Calculated properties

| Compound | Symmetry | Case | Method | Remark | Result |
|---|---|---|---|---|---|
| NaCl-type gallium monotelluride | - | +1% uniaxial strain along [110] | GW (G₀W₀@PBE) | - | electronic density of states near the Fermi level (within about 0.2 eV) 0.404 states/eV per atom; average vF 11.27 10⁵ m/s |
| ordered W0.8Mo0.2N | P-6m2 | -0.5% biaxial strain in the (11-20) plane | DFT (PBEsol) | - | electronic density of states near the Fermi level (within about 0.2 eV) 0.516 states/eV per atom; strain-induced change in total energy 1.369 meV atom⁻¹; average in-plane normal stress (+ tensile, − compressive) -4.091 GPa |
| Ba4PtNi | C2/m | - | DFT (r2SCAN) | - | electronic density of states near the Fermi level (within about 0.2 eV) 0.504 states/eV per atom |
| tantalum(IV) oxide | Fmm2 | - | DFT (r2SCAN) | - | electronic density of states near the Fermi level (within about 0.2 eV) 0.537 states/eV per atom; average vF 2.446 10⁵ m/s |
| SrCu2GeSb2 | P-3m1 | +2% biaxial strain in the (0001) plane, other dimensions held | DFT (r2SCAN) | - | electronic density of states near the Fermi level (within about 0.2 eV) 0.112 states/eV per atom; strain-induced change in total energy 8.368 meV atom⁻¹; average in-plane normal stress (+ tensile, − compressive) 2.795 GPa |
| CrNi5 | P4/mmm | - | mBEEF | - | electronic density of states near the Fermi level (within about 0.2 eV) 1.028 states/eV per atom; spin polarization near the Fermi level -32.62 %; largest atomic spin magnetic moment 0.832 Bohr magnetons |
| Mg2Ir2Ga3 | C2/m | -1.2% biaxial strain in the (001) plane | mBEEF | - | electronic density of states near the Fermi level (within about 0.2 eV) 0.356 states/eV per atom |
| PtCu2Al | P4/mmm | - | LAK | - | electronic density of states near the Fermi level (within about 0.2 eV) 0.377 states/eV per atom; average vF 6.851 10⁵ m/s |
| W2TaS2Se2Te2 | P3m1 | - | HSE06+D3(BJ) | - | electronic density of states near the Fermi level (within about 0.2 eV) 0.378 states/eV per atom |
| In4AlN3As2 | Cm | +2% uniaxial strain along [010], other dimensions held | DFT (PBEsol) | - | electronic density of states near the Fermi level (within about 0.2 eV) 0.079 states/eV per atom; strain-induced change in total energy 3.414 meV atom⁻¹; uniaxial stress (+ tensile, − compressive) 2.976 GPa |
| CaIr2In2 | I4/mmm | - | v2-sregTM | - | electronic density of states near the Fermi level (within about 0.2 eV) 0.440 states/eV per atom |
| ordered Y2Se0.5Te2.5 | C2/m | - | DFT (PBEsol) | - | electronic density of states near the Fermi level (within about 0.2 eV) 0.178 states/eV per atom |
| SrAg3Al2 | P6/mmm | +3% uniaxial strain along [0001] | DFT (r2SCAN) | - | electronic density of states near the Fermi level (within about 0.2 eV) 0.428 states/eV per atom; uniaxial stress (+ tensile, − compressive) 2.846 GPa |
| LuScMn4C4 | F222 | +3.6% biaxial strain in the (001) plane, other dimensions held | DFT (r2SCAN) | - | electronic density of states near the Fermi level (within about 0.2 eV) 0.761 states/eV per atom; average in-plane normal stress (+ tensile, − compressive) 17.80 GPa |
| Ru3Ga2B2 | Cmmm | - | DFT (LDA) | - | electronic density of states near the Fermi level (within about 0.2 eV) 0.465 states/eV per atom |
| Ti6CoAg | I4/mmm | - | hybrid DFT (HSE06) | - | electronic density of states near the Fermi level (within about 0.2 eV) 0.546 states/eV per atom; Hill-averaged shear modulus GH 56.94 GPa; E_Hill 150.1 GPa; C11 202.9 GPa; C12 90.14 GPa; C13 123.9 GPa |
| Tl2NbBr6 | C2/m | - | LAK | - | electronic density of states near the Fermi level (within about 0.2 eV) 1.100 states/eV per atom |
| InTe2 | P-3m1 | - | DFT (r2SCAN) | - | electronic density of states near the Fermi level (within about 0.2 eV) 0.549 states/eV per atom; average vF 7.480 10⁵ m/s; Hill-averaged shear modulus GH 13.51 GPa; E_Hill 37.07 GPa; C11 75.39 GPa; C12 37.63 GPa |
| W2Nb | Cmcm | - | DFT (r2SCAN) | - | electronic density of states near the Fermi level (within about 0.2 eV) 0.403 states/eV per atom |
| ZrVCu2Si4 | P4mm | - | DFT (PBEsol) | - | electronic density of states near the Fermi level (within about 0.2 eV) 0.263 states/eV per atom; Hill-averaged shear modulus GH 104.6 GPa; E_Hill 256.2 GPa; C11 273.1 GPa; C12 112.4 GPa; C13 99.89 GPa |
| ordered FeCu2Se0.5S1.5 | Cm | on the lattice of Fe2Pd4SeS3 | DFT (PBEsol) | - | electronic density of states near the Fermi level (within about 0.2 eV) 0.558 states/eV per atom |
| SnWS2Se2 | P-3m1 | - | SCAN | - | electronic density of states near the Fermi level (within about 0.2 eV) 0.247 states/eV per atom |
| TiNbCo5Pt | Pmm2 | - | HSEsol | - | electronic density of states near the Fermi level (within about 0.2 eV) 0.361 states/eV per atom |
| TiMnAs | P-62m | spins 120° order | DFT (LDA) | doubtful: the average over energy may be far from the value at the Fermi level itself, and can even change the other way | electronic density of states near the Fermi level (within about 0.2 eV) 0.595 states/eV per atom |